First-principles data

formula & symmetry & functional & compression modulus [GPa] \\
\hline
Hg3BeTe4 & P-43m & r²SCAN+rVV10 & 47 \\